{"compound": "tetragonal Mo3P", "space_group": "I-42m, no. 121", "method": "LAK", "DOS within ~0.4 eV of EF [states/eV per atom]": 0.649}
{"compound": "cubic SnTe2", "space_group": "Fd-3m, no. 227", "method": "DFT-PBEsol", "DOS within ~0.4 eV of EF [states/eV per atom]": 0.649}
{"compound": "Ta2Si2CGe3", "space_group": "Cmm2", "system": "on the lattice of Pb2Si2CGe3", "method": "DFT-PBE", "DOS within ~0.4 eV of EF [states/eV per atom]": 0.569}
{"compound": "monoclinic CdSnO2", "space_group": "Pm, no. 6", "system": "same cell size and shape as MgSnO2", "method": "DFT-PBE", "DOS within ~0.4 eV of EF [states/eV per atom]": 0.071}
{"compound": "orthorhombic TiWSn4", "space_group": "Fdd2, no. 43", "method": "DFT-PBEsol", "DOS within ~0.4 eV of EF [states/eV per atom]": 0.575}
{"compound": "trigonal Nb5MoC3N3", "space_group": "P3m1, no. 156", "system": "ε_biax = -0.75% in the (0001) plane", "method": "DFT-PBE", "DOS within ~0.4 eV of EF [states/eV per atom]": 0.425, "total energy per atom referenced to zero strain [meV/atom]": 2.586, "average in-plane normal stress (+ tensile, − compressive) [GPa]": -4.929}
{"compound": "trigonal Ga5SbN4As2", "space_group": "P3m1, no. 156", "system": "same cell size and shape as Ga5AlN4As2", "method": "DFT-PBEsol", "DOS within ~0.4 eV of EF [states/eV per atom]": 0.185}
{"compound": "rhombohedral NbWAl10", "space_group": "R-3, no. 148", "method": "WC", "DOS within ~0.4 eV of EF [states/eV per atom]": 0.217}
{"compound": "orthorhombic Hf3Nb5C2N6", "space_group": "Amm2, no. 38", "system": "+2% biaxial strain parallel to (001), zero out-of-plane strain", "method": "LAK", "DOS within ~0.4 eV of EF [states/eV per atom]": 0.315}
{"compound": "trigonal GeSi7C4", "space_group": "P3m1, no. 156", "method": "GFN1-xTB (tight binding)", "DOS within ~0.4 eV of EF [states/eV per atom]": 0.137}
{"compound": "hexagonal Ta2Al3C4", "space_group": "P63/mmc, no. 194", "method": "DFT-PBE", "DOS within ~0.4 eV of EF [states/eV per atom]": 0.137}
{"compound": "trigonal NbSi7C8", "space_group": "P3m1, no. 156", "method": "AM05", "DOS within ~0.4 eV of EF [states/eV per atom]": 0.128}